compound	symmetry	theory	remark	result
P-6m2 NbN(10-11) on Pnma GdScO3(001)	-	r2SCAN+rVV10 with HSE06 band edges	this method failed a lab check: a barrier's change between two metals on one substrate; 4f levels left out	barrier height ΦBn 2.22 eV; barrier height ΦBp 4.06 eV
R-3c Ga2O3(0001) on F-43m AlSb(111)A, fit 2	-	r2SCAN+rVV10	-	work of separation 1.52 J m-2; d_min (film–substrate) 1.75 Å; interfacial dipole -0.240 eV
Fm-3m Al(100) on I41/amd Mg2NF(001)	-	r2SCAN+rVV10 with HSE06 band edges	this method failed a lab check: a barrier's change between two metals on one substrate	barrier height ΦBn 1.46 eV; barrier height ΦBp 2.21 eV
spinel magnesium scandium sulfide (100) with a body-centered cubic tantalum(100) overlayer	-	r2SCAN+rVV10	this method failed a lab check: work of separation	work of separation 2.23 J m-2
M'-type gadolinium tantalate (010) with a cubic gallium phosphide (110) overlayer, coincidence cell 2	-	r2SCAN+rVV10	-	work of separation 0.561 J m-2; d_min (film–substrate) 2.05 Å; interfacial dipole 0.827 eV
Fe3Co2Al3	No. 160	r2SCAN	-	ΔHf -0.25 eV/atom
β-BiF3(100) with a CsCl-type VTc(110) overlayer, coincidence cell 2	-	r2SCAN+rVV10	-	d_min (film–substrate) 1.85 Å; interfacial dipole -0.375 eV
rhombohedral Bi4Te3(10-14) with an orthorhombic dicalcium silicide (100) overlayer	-	r2SCAN+rVV10	-	work of separation 1.53 J m-2; d_min (film–substrate) 2.57 Å; interfacial dipole -1.81 eV
R-3m Ca2AsI(10-14) on Fd-3m Si(110), fit 3	-	r2SCAN+rVV10 with HSE06 band edges	-	valence band discontinuity ΔEv (positive if higher in Ca2AsI) -0.514 eV; conduction band discontinuity ΔEc (positive if higher in Ca2AsI) 0.474 eV
cubic calcium oxide (100) with a hexagonal niobium nitride (10-10) overlayer, coincidence cell 2	-	r2SCAN+rVV10	this method failed a lab check: work of separation	work of separation 0.570 J m-2
Pnma SrRuO3(010) on Pnma CaSnO3(010)	-	r2SCAN+rVV10	this method failed a lab check: work of separation	work of separation 2.96 J m-2
monoclinic lanthanum oxyorthosilicate (010) with a cubic lanthanum dihydride (110) overlayer	-	r2SCAN+rVV10	-	d_min (film–substrate) 2.31 Å; interfacial dipole -0.318 eV
body-centered cubic tungsten(110)/rhombohedral boron subphosphide (10-11) Schottky contact, coincidence cell 2	-	r2SCAN+rVV10 with HSE06 band edges	this method failed a lab check: a barrier's change between two metals on one substrate	barrier height ΦBn 1.25 eV; barrier height ΦBp 1.96 eV
tetragonal platinum(II) sulfide (101)/orthorhombic Y3GaO6(110) heterointerface	-	r2SCAN+rVV10 with HSE06 band edges	-	valence band discontinuity ΔEv (positive if higher in PtS) 2.07 eV; conduction band discontinuity ΔEc (positive if higher in PtS) -1.79 eV
Fd-3m TiW(100) [bcc (100)] on I41/amd ZrSiO4(110)	-	r2SCAN+rVV10	this method failed a lab check: work of separation	work of separation 1.66 J m-2
rhombohedral indium monoselenide (0001)/trigonal calcium iodide (0001) heterointerface	-	r2SCAN+rVV10 with HSE06 band edges	-	valence band discontinuity ΔEv (positive if higher in InSe) 1.31 eV; conduction band discontinuity ΔEc (positive if higher in InSe) -1.85 eV